Formula & Case & Method & Remark & Result \\
\hline
amorphous InGaZnO4 of low density (5.24 g/cm³) & Ga atom (bonded to 4 O; 2.70 Å from the defect) at an O vacancy holding two H (charge 0; as two H on metals; the missing O was bonded to 2 Ga and 2 Zn; nearest metals Ga at 1.8 Å, Zn at 2.1 Å, Ga at 2.7 Å, Zn at 2.7 Å and Zn at 3.6 Å) & DFT-r2SCAN & such values missed their lab check; a learned potential made the glass; includes a lasting rearrangement of the glass & quadrupole coupling C_Q of ⁷¹Ga -14.4 MHz; field-gradient asymmetry η 0.84 \\
amorphous SiO₂ slab terminated with OH at an areal density of 4.1 nm⁻² & etch step (*O)3SiF + HBr(g) → (*O)2SiBrF + *OH (HBr breaking the Si-O back bond), at the Si that starts bonded to F at 1.56, O at 1.61, O at 1.62 and O at 1.63 Å, whose 1.63 Å bond breaks, 1.45 nm² cell & r2SCAN+rVV10 & one patch of a glass that a learned potential made; one site of one small amorphous model; the surface is metastable, as it has a lower form & highest occupied level of the slab (before the step, relative to vacuum) -8.03 eV; lowest unoccupied level of the slab (before the step, relative to vacuum) -1.85 eV; change in the cell's outward dipole (at the transition state, from the surface before the step) -0.41 e Å \\